We ran EV93 on a substitutional manganese impurity at the iron site (Mn_{Fe}) in intermetallic Sc₂Fe₃Ir in No. 166 (site fraction 1/12) and found that its density of states within about 0.4 eV of the Fermi energy is 0.757 states/eV per atom, its electron spin polarization in an energy window around EF is -5.33 %, its total spin moment ms of the cell is 21.74 μB and its max. atomic spin moment ms is 2.152 μB.